| formula | case | method | remark | electric quadrupole coupling constant C_Q of the O-17 nucleus [MHz] |
|---|---|---|---|---|
| low-density a-InGaZnO4 model with ρ = 5.53 g·cm⁻³ | O atom (bonded to 1 In and 3 Zn; to 2 In and 2 Zn without the defect; 2.71 Å from the defect) at interstitial H (charge +1; as a hydroxyl; nearest metals Zn at 2.3 Å, Ga at 2.4 Å, Zn at 2.8 Å, Zn at 2.9 Å and Zn at 3.1 Å) | HSE06 on r²SCAN geometries | such values missed their lab check; a learned potential made the glass; the sign means little, as η is near 1 | 3.12 |